{"formula": "wurtzite AlN", "sg": "P63mc", "case": "Sc on Al's site next to interstitial N, charge +2, spin 1/2, about Cs symmetry, nucleus: N with 4 Al at 1.84 to 1.91 Å, 3.02 Å from the atom with the most spin, mean of 2 alike", "xc": "r²SCAN on HSE06 geometries", "remark": "in a test radical the isotropic part was over 25% off the all-electron value", "a_iso(¹⁴N) [MHz]": 2.72, "dipolar hyperfine coupling T of ¹⁴N (A∥ = A_iso + 2T) [MHz]": 1.06}
{"formula": "zinc-blende boron nitride", "case": "H interstitial next to a C-for-B substitution (H_i–C_B), charge -1, spin 1/2, about Cs symmetry, nucleus: N with 3 B at 1.48 to 1.49 Å, 1.96 Å from the atom with the most spin", "xc": "HSE06 hybrid DFT", "remark": "this charge is never the stable one", "a_iso(¹⁴N) [MHz]": 80.3, "dipolar hyperfine coupling T of ¹⁴N (A∥ = A_iso + 2T) [MHz]": 14.6, "¹⁴N nuclear quadrupole coupling constant [MHz]": -1.93, "asymmetry of the EFG tensor": 0.15, "Voronoi atomic spin population ρ [electrons]": 0.255, "l = 0 projected spin population in the atom's PAW sphere [electrons]": 0.028}
{"formula": "MgO (magnesium monoxide)", "case": "Na-for-Mg substitution next to a N-for-O substitution (Na_Mg–N_O), charge +3, spin 1/2, about C1 symmetry, nucleus: N with 2 O at 1.36 to 1.37 Å, 3 Mg at 1.96 to 2.35 Å and 1 Na at 2.31 Å, part of the defect and with the most spin", "xc": "HSE06 hybrid DFT", "a_iso(¹⁴N) [MHz]": 37.7, "dipolar hyperfine coupling T of ¹⁴N (A∥ = A_iso + 2T) [MHz]": 36.3, "¹⁴N nuclear quadrupole coupling constant [MHz]": 5.04, "asymmetry of the EFG tensor": 0.47, "Voronoi atomic spin population ρ [electrons]": 0.555, "l = 0 projected spin population in the atom's PAW sphere [electrons]": 0.020}
{"formula": "wurtzite GaN", "sg": "P63mc", "case": "Sc on Ga's site next to interstitial N, charge +2, spin 1/2, about Cs symmetry, nucleus: N with 1 N at 1.18 Å, 1 Ga at 2.04 Å and 1 Sc at 2.37 Å, part of the defect and with the most spin, mean of 2 alike", "xc": "r²SCAN on HSE06 geometries", "remark": "in a test radical the isotropic part was over 25% off the all-electron value", "a_iso(¹⁴N) [MHz]": 19.9, "dipolar hyperfine coupling T of ¹⁴N (A∥ = A_iso + 2T) [MHz]": 20.9}
{"formula": "β-Si3N4", "sg": "P63/m", "case": "Hf on Si's site next to a vacancy of N, charge 0, spin 1/2, on the N site with 3 Si at a mean 1.73 Å, about Cs symmetry, nucleus: N with 2 Si at 1.71 Å and 1 Hf at 2.07 Å, 2.07 Å from the atom with the most spin", "xc": "r²SCAN on HSE06 geometries", "remark": "in a test radical the isotropic part was over 25% off the all-electron value", "a_iso(¹⁴N) [MHz]": 3.23, "dipolar hyperfine coupling T of ¹⁴N (A∥ = A_iso + 2T) [MHz]": 2.46}
{"formula": "cubic Y2O3", "sg": "Ia-3", "case": "N on O's site next to N on O's site, charge +2, spin 1, about C2 symmetry, nucleus: N with 1 N at 1.27 Å and 3 Y at 2.36 to 2.58 Å, part of the defect and with the most spin, mean of 2 alike", "xc": "DD-PBE0 on HSE06 geometries", "a_iso(¹⁴N) [MHz]": 10.8, "dipolar hyperfine coupling T of ¹⁴N (A∥ = A_iso + 2T) [MHz]": -11.1, "¹⁴N nuclear quadrupole coupling constant [MHz]": 0.78, "Voronoi atomic spin population ρ [electrons]": 0.862}
{"formula": "GaP (gallium monophosphide)", "case": "O-for-P substitution next to a N-for-P substitution (O_P–N_P), charge 0, spin 1/2, about Cs symmetry, nucleus: N with 4 Ga at 2.02 to 2.05 Å, part of the defect, 2.05 Å from the atom with the most spin", "xc": "PBEsol on HSE06 geometries", "a_iso(¹⁴N) [MHz]": 33.6, "dipolar hyperfine coupling T of ¹⁴N (A∥ = A_iso + 2T) [MHz]": 2.67, "¹⁴N nuclear quadrupole coupling constant [MHz]": -0.29, "Voronoi atomic spin population ρ [electrons]": 0.071}
{"formula": "HfO2 (hafnium(IV) oxide)", "sg": "Pca21", "case": "Ti-for-Hf substitution next to a N-for-O substitution (Ti_Hf–N_O), charge 0, spin 1/2, on the O site with 3 Hf at a mean 2.10 Å, about C1 symmetry, nucleus: N with 1 Ti at 1.94 Å and 2 Hf at 2.26 Å, part of the defect and with the most spin", "xc": "HSE06 hybrid DFT", "remark": "this charge is never the stable one; the electron may be partly the host's own", "a_iso(¹⁴N) [MHz]": 21.4, "dipolar hyperfine coupling T of ¹⁴N (A∥ = A_iso + 2T) [MHz]": 36.9, "¹⁴N nuclear quadrupole coupling constant [MHz]": 5.50, "asymmetry of the EFG tensor": 0.08, "Voronoi atomic spin population ρ [electrons]": 0.846, "l = 0 projected spin population in the atom's PAW sphere [electrons]": 0.018}